| Crystal | Space group | Functional | Arithmetic mean of the Voigt and Reuss shear moduli [GPa] | VRH-averaged elastic modulus E [GPa] | c11 [GPa] | c12 [GPa] | c13 [GPa] | c33 [GPa] |
|---|---|---|---|---|---|---|---|---|
| MnCo2PtNi4 | No. 123 | MACE-MPA-0 (machine-learned potential) | 97.41 | 250.0 | 273.7 | 157.5 | 145.9 | 285.0 |